Calculated properties

Compound	Symmetry	Theory	Remark	Energy of mixing from Mo6C5 and Ta6C5 in the C2/m structure [meV/atom]
Ta4Mo2C5	C2	SOGGA	doubtful: it includes the strain energy of another functional's geometry	-10.26